TaW (space group P21/m) by DFT-r2SCAN -> mean distance from the Ta site to its 14 nearest neighbours 2.982 Å